With r2SCAN meta-GGA, we obtain for InAlSe2 (space group Cc) (remark: doubtful: it relaxed to a cell whose proportions differ from the given one's by over 8%) a calculated widest gap near the Fermi level of 1.535 eV and a calculated gap between filled and empty levels of 1.535 eV.

With HSE06 hybrid DFT, we obtain for HfAuIn (space group P-6m2) (remark: doubtful) a density of states within about 0.4 eV of the Fermi level of 0.371 states/eV per atom.

Calculations on cubic Ti2CrCo (space group Fm-3m, no. 225) with DFT (PBEsol) yield a lattice constant a of 5.905 Å.

Calculations on monoclinic NaGeSbO5 (space group C2/c, no. 15) with HSE06 hybrid DFT yield a calculated widest gap near the Fermi level of 4.138 eV and a calculated gap between filled and empty levels of 4.138 eV.

With DFT (PBEsol), we obtain for a (100)-oriented surface of orthorhombic YMoO3 (space group Pnma, no. 62) (slab thickness = 11.8 Å) (remark: not the ground state) a net magnetic moment of 0.00 μB per atom.

Experimentally, ErOs2Si2 (I4/mmm) has an ordered moment of 8.24 μB (for Er). With SCAN+rVV10, we obtain for tetragonal ErOs2Si2 (space group I4/mmm, no. 139) a density of states within about 0.2 eV of the Fermi level of 0.574 states/eV per atom, a spin polarisation near the Fermi level of -9.98 % and a largest spin moment on one atom of 3.097 μB.

With DFT (PBEsol), we obtain for Cr-site Mn (Mn_Cr) in tetragonal CrRh2Sb (space group I4/mmm, no. 139) (1 out of 8) a substitution energy of -0.27 eV.

With PBEsol+DMFT, we obtain for Se-site Te (Te_Se) in tetragonal RbCo2Se2 (space group I4/mmm, no. 139) (1 out of 10) a largest lasting moment of a d shell in the paramagnet of 0.657 μB and a largest instantaneous moment of a d shell of 1.585 μB.

Calculations on tetragonal SrBe2PAs (space group I4mm, no. 107) with HSE03 yield a mean electron effective mass of 0.36 electron masses.

With r2SCAN meta-GGA, we obtain for a (100)-oriented surface of orthorhombic KNi2Sb2P2 (space group Immm, no. 71) (slab thickness = 15.7 Å) a surface energy of 0.85 J/m².

Calculations on rhombohedral Rb5CuSb2 (space group R-3m, no. 166) with DFT (PBEsol) (remark: doubtful) yield a mean electronic relative permittivity of 6.834 and a long-wavelength refractive index (mean over directions) of 2.614.

Calculations on a (11-20)-oriented surface of hexagonal MgTi5 (space group P-6m2, no. 187) (slab thickness = 5.8 Å) with r2SCAN+rVV10 yield a work function of 3.40 eV.

Calculations on a neutral Cu vacancy (V_Cu) (site 1 of 2) in orthorhombic La4Cu3S4O4 (space group Fmm2, no. 42) (30 atoms per supercell) with r2SCAN meta-GGA yield a density of states within about 0.4 eV of the Fermi level of 0.439 states/eV per atom.

Calculations on Al-site Cd (Cd_Al) (next to 6 Al, 2 Mo, 2 Rh and 2 W) in tetragonal WMoRhAl5 (space group P4/mmm, no. 123) (1 out of 20) with r2SCAN+SOC yield a density of states within about 0.4 eV of the Fermi level of 0.615 states/eV per atom.

With HSE06 hybrid DFT, we obtain for monoclinic Zn4STe2Se (space group Pm, no. 6) a calculated band gap of 1.62 eV.

Calculations on MgAl11N8As4 (space group P3m1) (far pair) with DFT-LDA yield a density of states within about 0.4 eV of the Fermi level of 0.083 states/eV per atom.

Calculations on neutral interstitial C (C_i) in triclinic Zr3Ta2WC6 (space group P1, no. 1) (36 atoms per supercell) with HSE03 yield a density of states within about 0.4 eV of the Fermi level of 0.241 states/eV per atom.

With PBEsol+DMFT, we obtain for trigonal MoVS3Te (space group P3m1, no. 156) a largest lasting moment of a d shell in the paramagnet of 0.720 μB and a largest instantaneous moment of a d shell of 1.952 μB.

Calculations on Si-site As (As_Si) in orthorhombic Ti3Si (space group Cmcm, no. 63) (1 out of 8) with DFT-LDA (remark: doubtful: it includes the strain energy of another functional's geometry) yield a substitution energy of -0.32 eV.

With HSE06+D3(BJ), we obtain for O-site P (P_O) (site 2 of 4) in orthorhombic BiIO4 (space group Pca21, no. 29) (1 out of 16) a calculated gap between filled and empty levels of 0.981 eV, a net spin moment of the cell of 1 μB and a largest spin moment on one atom of 0.340 μB.

With WC, we obtain for cubic barium yttrium oxide (BaY2O4) (space group Fd-3m, no. 227) a calculated widest gap near the Fermi level of 3.318 eV and a calculated gap between filled and empty levels of 3.318 eV.

Calculations on a (10-11)-oriented surface of alpha-quartz germanium(IV) oxide (slab thickness = 6.9 Å) with rigid-ion Morse (force field) yield a surface energy of 1.64 J/m².

With DFT (PBEsol), we obtain for substitutional Pd (Pd_W) in body-centered cubic wolfram (1 out of 32) a density of states within about 0.4 eV of the Fermi level of 0.531 states/eV per atom.

Calculations on CsPbAs (space group R3m) with r2SCAN meta-GGA yield a hole mass (harmonic mean over directions) of 0.404 m_e.